- PbCdSn2Sb4 [I-4]: DFT-LDA volume 36.2 Å³ per atom
- rhombohedral ordered Mg₀.₂₅Hg₀.₅Zn₀.₂₅Te [R3m, rhombohedral]: DFT-LDA volume 31.7 Å³ per atom
- trigonal ZrSi₂Ge₃ [P3m1, trigonal]: HSE volume 23.8 Å³ per atom
- tetragonal ordered GeS₀.₂₅Se₀.₅Te₀.₂₅ [P4mm, tetragonal]: PET-MAD-S 1.6 (machine-learned potential) volume 23.5 Å³ per atom
- tetragonal MoCuAl [I4mm, tetragonal]: r²SCAN volume 13.9 Å³ per atom
- tetragonal KMnSe₂ [I-4m2, tetragonal]: GGA-PBEsol volume 25.3 Å³ per atom
- orthorhombic NbAsS [Immm, orthorhombic], ε_[001] = +3%, uniaxial: rev-vdW-DF2 volume 18.0 Å³ per atom
- triclinic ordered Ge₀.₅SiSn₀.₅PbC₂ [P1, triclinic], ε_[001] = -1%, uniaxial: GGA-PBEsol volume 15.9 Å³ per atom
- Ag2SnSeTe2 [Cmc21]: GGA-PBEsol volume 30.5 Å³ per atom
- tetragonal Ga₂SiS [I-42d, tetragonal], ε_[100] = +1%, uniaxial: DFT-LDA volume 20.8 Å³ per atom
- monoclinic Zr₂CuPdAl₂ [C2/m, monoclinic]: r²SCAN volume 16.7 Å³ per atom
- trigonal ordered Sn₀.₆Ge₀.₄S₂ [P-3m1, trigonal], ε_biax = -2.4% in the (0001) plane: rev-vdW-DF2 volume 21.3 Å³ per atom